Simulation summary

1. YInSc4Al4N10 [P-1]: optB88-vdW (remark: doubtful: it includes the strain energy of another functional's geometry) formation energy referenced to the C2/m phases of YSc₂Al₂N₅ and InSc₂Al₂N₅ -2.939 meV per atom